Calculated properties

We ran PBEsol on CsPbBr2I in P4/mmm and found that its V/N is 43 Å3/atom.
When NiAs-type TiSe is calculated with PBE (remark: without LO-TO splitting), the highest Γ-point phonon frequency is 252 1/cm.
We ran MACE-MPA-0 (machine-learned potential) on Sb4Si3O12 in I-43d and found that its ΔH_f is -2.2 eV/atom.
We ran HSE06@PBE on GaAlB2N4 in Amm2 and found that its calculated lowest direct bandgap is 4.556 eV.
When Cr4ZnSnC2 in P-6m2 is calculated with SevenNet-l3i5 (machine-learned potential), the ΔH_f is -0.1 eV/atom.
We ran r2SCAN on Ba6SiGeO10 in I-42m (under biaxial strain of +1% in the (110) plane) (remark: doubtful) and found that its reciprocal of the direction-averaged inverse hole effective mass is 1.221 m_0.
When TlInN2 in Cm (+4.5% shear, axes [001] and [010]) is calculated with AM05, the total energy per atom referenced to zero strain is 4.747 meV/atom and the shear stress τ is 2.059 GPa.
We ran rev-vdW-DF2 on ordered PbSe0.25Te0.75 in R-3m (-1.5% axial strain in the [11-20] direction) and found that its total energy per atom referenced to zero strain is 1.131 meV/atom and its tension-positive uniaxial stress is -0.705 GPa.